First-principles data

methylated amorphous SiO2 (a model of SiOCH), with 2.8 Si-CH3 and 1.4 OH per nm², reaction O-H* + Ru(acac)3 → O-Ru(acac)2* + Hacac (Ru(acac)3 = tris(acetylacetonato)ruthenium) at a full inhibitor layer of bis(dimethylamino)dimethylsilane (bound by SiMe2(NMe2)2 + H* → SiC4H12N* + C2H7N; 0.7 per nm²), 1.45 nm² cell, gas at 10 Pa | transition-state theory on optB88-vdW//r²SCAN+rVV10 (remark: not checked against measurements; crowded by its periodic images; one patch of a glass that a learned potential made; the slab may have a lower form; with estimated vibrations) | log10 of the site-normalized net reaction rate in s⁻¹ at 150 °C, with competing channels neglected -19.2 | log10 of the site-normalized net reaction rate in s⁻¹ at 250 °C, with competing channels neglected -16.0 | log10 of the site-normalized net reaction rate in s⁻¹ at 350 °C, with competing channels neglected -14.2